Calculations on garnet-type Ca₃Fe₂Ge₃O₁₂ with r2SCAN+U yield an electron band mass of 7.40 m₀.